Calculated properties

YScZrB6 [P6mm], spin-orbit: if heavy by linear response in r2SCAN → electron-phonon mass enhancement parameter λ 0.32
Ca3VO4 [Pm-3m] by r2SCAN+U → elastic shear modulus 89 GPa, Young's modulus 216 GPa
Mg3InAsSe3 [R3m] by r2SCAN → mean atomic volume 27 Å^3/atom
ordered In0.75Al0.25N [Cm] by r2SCAN+rVV10 → crystal density 6.31 g/cm3, signed distance to the hull of all other phases (positive above) 66 meV atom⁻¹, E_coh per atom 4.32 eV atom⁻¹